DFT (PBE) predicts that Ti2NbAl5 (Pmm2) (-3% (100) biaxial strain) has a unit-cell parameter a of 4.016 Å, a lattice parameter b of 3.918 Å, a c of 7.942 Å, a density of 4.300 g/cm^3, an average nearest-neighbour interatomic distance of 2.731 Å and a minimum distance from Al to its nearest neighbors of 2.694 Å.
DFT (PBEsol) predicts that In4Ga4As7Sb (Amm2) has a unit-cell parameter a of 4.196 Å, a lattice parameter b of 8.375 Å, a c of 23.78 Å, a density of 5.501 g/cm^3, an average nearest-neighbour interatomic distance of 2.528 Å and a minimum distance from Ga to its nearest neighbors of 2.483 Å.
DFT (PBE) predicts that nickeline (NiAs) (-1.6% (0001) biaxial strain) has a unit-cell parameter a of 3.589 Å, a c of 5.125 Å, a density of 7.762 g/cm^3, an average nearest-neighbour interatomic distance of 2.436 Å, a minimum distance from Ni to its nearest neighbors of 2.436 Å and a maximum distance from Ni to its first-shell neighbors of 2.563 Å. In experiments on unstrained NiAs (NiAs type, P63/mmc), a = 3.61, c = 5.03 Å. In experiments on unstrained NiAs (niccolite, P63/mmc), the density is 7.57 g/cm³ (273 K).
DFT (PBE) gives Ta4Nb3C7 (R-3m) (+1% (0001) biaxial strain) a unit-cell parameter a of 3.200 Å, a c of 53.94 Å, a density of 11.32 g/cm^3, an average nearest-neighbour interatomic distance of 2.243 Å, a minimum distance from Nb to its nearest neighbors of 2.249 Å and a maximum distance from Nb to its first-shell neighbors of 2.262 Å.
DFT (PBE) gives Ho9V4B (Cmcm) a unit-cell parameter a of 9.034 Å, a lattice parameter b of 15.75 Å and a c of 9.418 Å.
DFT (PBEsol) gives Cd4S2SeTe (R3m) (-2% biaxial strain in the (0001) plane) a unit-cell parameter a of 4.195 Å, a c of 42.88 Å, a density of 5.490 g/cm^3, an average nearest-neighbour interatomic distance of 2.561 Å, a minimum distance from Cd to its nearest neighbors of 2.499 Å and a maximum distance from Cd to its first-shell neighbors of 2.799 Å.
PBE+D3(BJ) gives W2MoVS8 (Pmm2) (-1.5% (010) biaxial strain) a unit-cell parameter a of 3.103 Å, a lattice parameter b of 11.97 Å, a c of 5.380 Å, a density of 6.409 g/cm^3, an average nearest-neighbour interatomic distance of 2.368 Å and a minimum distance from W to its nearest neighbors of 2.374 Å.
PBE+D3(BJ) gives TaMoSe4 (P-6m2) a unit-cell parameter a of 3.354 Å, a c of 12.66 Å, a density of 7.986 g/cm^3, an average nearest-neighbour interatomic distance of 2.562 Å, a minimum distance from Ta to its nearest neighbors of 2.581 Å and a maximum distance from Ta to its first-shell neighbors of 2.581 Å.